Task: estimate the GGA-PBEsol result for a single iron atom on the (111) face of copper (remark: the same calculation in r2SCAN+rVV10 missed its lab check on barriers).
Answer: hopping diffusion barrier in the easiest direction 0.047 eV

Task: estimate the GGA-PBEsol result for an isolated Ru adatom on Ru(0001) with 0.25 ML of Sb substituted into the surface layer (remark: not checked against measurements; functionals disagree on its spin; the added element's arrangement is assumed).
Answer: hopping diffusion barrier in the easiest direction 0.674 eV and barrier for exchange with a surface atom 0.862 eV